Calculated properties

MgZnY4O8 [F-43m] was studied in LDA, where its electron band mass equals 0.41 m₀.
Zn3Cd2In2S8 [F222] ((001) biaxial strain, ε = -2.4%) was studied in HSEsol, where its softest optical mode frequency at q = 0 (negative if unstable) equals 40.64 cm^-1.
GeI2 [P3m1] was studied in LDA (remark: without LO-TO splitting), where its highest phonon wavenumber at q = 0 (without LO–TO splitting) equals 196 cm^-1.
PbSnSe2 [P4/mmm] (+1.6% (001) biaxial strain, out-of-plane dimension fixed) was studied in r²SCAN, where its mean nearest-neighbour distance equals 3.050 Å, its shortest Pb nearest-neighbour distance equals 3.050 Å and its largest Pb–ligand distance in the first coordination shell equals 3.102 Å.
Within GFN1-xTB (tight binding), SiSn [P63mc] (+1% biaxial strain in the (0001) plane) is found to have a V/N of 27.8 A^3/atom.
Within MACE-MPA-0 (machine-learned potential), GaPOSe3 [P1] is found to have a θ_D from elastic constants of 204.4 K.
HfRhPdSn [F-43m] was studied in HSE06, where its density of states within about 0.2 eV of the Fermi energy equals 0.445 states/eV per atom and its average Fermi velocity equals 5.239 10⁵ m/s.
stannite-type Cu2ZnGeS4 (-1.5% (001) biaxial strain, out-of-plane dimension fixed) was studied in GGA-PBEsol, where its softest optical mode frequency at q = 0 (negative if unstable) equals 77.41 cm^-1.
CaCo3B [Pm-3m] was studied in GGA-PBEsol, where its density of states within about 0.2 eV of the Fermi energy equals 1.165 states/eV per atom, its degree of spin polarisation around E_F equals -84.63 %, its Hill shear modulus equals 71.43 GPa, its isotropic Young's modulus in the Voigt–Reuss–Hill (VRH) scheme equals 185.8 GPa, its largest local spin magnetic moment μ_spin equals 0.727 μB and its VRH Poisson's ratio equals 0.300.
Within HSE06, stannite Cu2ZnGeSe4 [I-42m] is found to have a theoretical band gap of 0.87 eV. In the lab, Cu2ZnGeSe4 (tetragonal) shows a band gap of 1.63 eV.
K2PbSTe [P21/m] (shear strain of +3.6% between the [100] and [010] directions) was studied in GGA-PBEsol, where its ε(0) equals 10.1.
Within GGA-PBEsol, In2GaBBi2Sb2 [Pmm2] is found to have a V/N of 29.9 A^3/atom.